Computed values

RPBE//r2SCAN+rVV10 predicts that the ligand transfer F* + HI → I* + HF, which hands I to a top Hf atom (originally bonded to 5 F and 1 O) on amorphous HfO₂ surface with an F coverage of 6.7 nm⁻² (1.19 nm² cell) (remark: r2SCAN+rVV10 missed its lab check on barriers; a more strongly bound state lies off this path; one patch of a glass that a learned potential made; the barrier may be largely the molecule's release from another site; the products lie above the transition state; the saddle covers only part of the step; the surface is metastable, as it has a lower form) has an overall barrier (largest rise from any state to a later one, desorption included) of 0.53 eV.

PBE0-D3(BJ)/SMD//B3LYP-D4 gives the aqueous cleavage of the Si-Ge bond of Si(GeH3)(OH)2-GeH3 (a cluster model of SiGe) by HF2⁻ (4 further explicit waters, etchant at 1 mol/L, associative path) (remark: this method missed its lab check; ωB97M-V's barriers for Ge and SiGe are far above those from measured etch rates) a Gibbs energy barrier at 25 °C (largest rise from the reactants or any minimum reached first) of 46.8 kJ/mol and a log10 of the Eyring rate per bond in s⁻¹ (25 °C, 1 mol/L of etchant) of 4.6.

ωB97M-V/C-PCM//B3LYP-D4 gives the aqueous reaction H7FO6Si5 (SMILES F[Si]12O[SiH2]O[SiH](O[SiH2]O1)O[SiH2]O2) + H3PO4 → H10FO10PSi5 (SMILES O=P(O)(O)O[Si]1(F)O[SiH2]O[SiH](O[SiH2]O)O[SiH2]O1) (undissociated molecules at 1 mol/L in pure water, no explicit solvent) (remark: checked against only a few measurements) a Gibbs energy of reaction at 25 °C of 20.0 kJ/mol.

DFT-r2SCAN predicts that a Zn atom (bonded to 4 O; 2.41 Å from the defect) at interstitial H (charge +1; as a hydroxyl; nearest metals Zn at 2.4 Å, In at 2.5 Å, In at 2.6 Å, In at 2.7 Å and Zn at 2.8 Å) in non-crystalline In-Zn oxide of metal composition In:Zn = 2:1 (remark: not checked against measurements; a learned potential made the glass; without the cell's charged background, about 0.2 eV higher per unit of positive charge; with the core hole its sign may differ) has an initial-state Zn 1s binding-energy shift (relative to its element's mean in the defect-free film) of -0.09 eV and an initial-state Zn 1s binding-energy shift (relative to the same atom without the defect) of 0.13 eV.

HSE06 on r2SCAN+rVV10 geometries predicts that the 180° domain wall on the (112̄0) plane in wurtzite Zn₀.₈₃₃Be₀.₁₆₇O (the armchair inversion boundary, one random arrangement of 240 sites) (remark: not checked against measurements) has a wall energy of 191 mJ/m² and a mean barrier for the wall to move one step, held flat of 160 mJ/m².

r2SCAN on HSE06 geometries predicts that a fluorine substitutional on oxygen paired with a germanium substitutional on lanthanum in hexagonal La₂O₃ (charge -1, spin 1/2, on the O site with 4 La at a mean 2.39 Å, about C1 symmetry, nucleus: O with 1 Ge at 1.93 Å and 3 La at 2.37 to 2.56 Å, 1.93 Å from the atom with the most spin) (remark: this charge is never the stable one) has a quadrupole coupling eQVzz/h of ¹⁷O of -2.68 MHz and a net spin on the atom (in its Voronoi cell) of 0.075 electrons.

harmonic transition-state theory on r2SCAN+rVV10//rev-vdW-DF2 predicts that the reaction Ti(N(CH3)2)2Cl2* → Ti(CH3NCH2)(N(CH3)2)Cl2* + H* on Al-terminated Al3Ti(110) precovered with 2.9 N(CH3)2 per nm² (1.4 nm² cell) (remark: the same calculation in rev-vdW-DF2 missed its lab check on clean surfaces' barriers; the layer rearranges into a higher form than its reference, and a lower one may exist; may include the slab's own magnetism; the program warned about an electronic state; may be too fast, as any rise to the separated fragments isn't counted) has a log10 of the forward rate constant in s⁻¹ (200 °C) of -0.5, a log10 of the forward rate constant in s⁻¹ (300 °C) of 1.9 and a log10 of the forward rate constant in s⁻¹ (400 °C) of 3.6.

one-shot HSE06 on r2SCAN+rVV10 orbitals and geometries predicts that a free-standing (0001) film of 7 cation layers cut from α (corundum, R-3c) Al2O3 (indexed on a 4.8 × 4.8 × 13.0 Å cell, 2×2 cell, bare, doped with 2 Mg for Al and 1 O vacancy per 78 Å² cell, dopants in the second cation layer) (remark: the same calculation in r2SCAN+rVV10 missed its lab check) has a segregation energy from the film's middle (negative if favorable) of -0.089 eV per Mg.

r2SCAN+rVV10 predicts that a surface O atom (bonded to 2 H and Ga; donating an H bond to Cl; 0.2 Å below the adsorbate-free surface's top heavy atom) beside reacted HCl (split into Cl (on Ga) and H (on O)) on hydroxylated (010) surface of β-Ga₂O₃ with OH densities of 5.8 nm⁻² (terminal) and 5.8 nm⁻² (bridging) (coverage 0.73 per nm²) (remark: other products may be lower) has a shortest bond length O-H of 0.97 Å, a longest bond length O-H of 0.99 Å, a bond length O-Ga of 2.05 Å and a hydrogen-bond length from H to its acceptor (donated to Cl) of 2.22 Å.

r2SCAN on r2SCAN+rVV10 geometries predicts that a C atom (in C2H5Ga; bonded to 2 H, C and Ga) of reacted GaEt3 (split into C2H5Ga (on Pt) and 2 × C2H5 (on Pt)) on clean Pt(111) (coverage 0.94 per nm²) (remark: other products may be lower) has a Bader charge of C (ground state) of -0.33 e, a Bader charge of C (with the core hole, counting its charge) of -1.16 e and an adsorbate's gain of Bader electrons with the core hole (which overstates the charge transfer) of 0.77.

HSE06 ΔSCF on r2SCAN geometries gives a gallium substitutional on aluminum paired with a hafnium substitutional on aluminum in AlN (charge -1, atom: Ga with 3 N at 2.02 to 2.07 Å, part of the defect) (remark: such values missed their lab check, which had only other elements) a core-level Ga 2p binding-energy shift (relative to Ga on Al's site at charge 0) of -1.39 eV.

DFT-r2SCAN predicts that a hafnium substitutional on yttrium paired with a native oxygen interstitial in cubic Y₂O₃ (Ia3̄) (charge -1, C1 symmetry, local vibrational mode: the highest of 3, mainly a stretch of Hf-O) (remark: its lab check passed, but had no case like this) has an isotope shift of the harmonic wavenumber (¹⁸O in place of ¹⁶O at the defect's O) of -12.2 cm-1.